Simulation summary

the aqueous cleavage of the Si-O bond of Si(OH)3-OSiH3 (a cluster model of SiO2) by OH⁻, 1 further explicit water, etchant at 1 mol/L, associative path
functional: ωB97M-V/C-PCM//B3LYP-D4
remark: this method missed its lab check; with so few waters the separated reactants lie too high, so the etchant seems too reactive
Gibbs energy of the reactant complex relative to the separated reactants (25 °C): -41.5 kJ/mol
Gibbs energy of the first transition state relative to the separated reactants (Si-O forms and H transfer, 25 °C): 0.2 kJ/mol
Gibbs energy of the intermediate relative to the separated reactants (adduct, 25 °C): -38.4 kJ/mol
Gibbs energy of the second transition state relative to the separated reactants (Si-O breaks, 25 °C): -16.0 kJ/mol
Gibbs energy of the product complex relative to the separated reactants (25 °C): -48.3 kJ/mol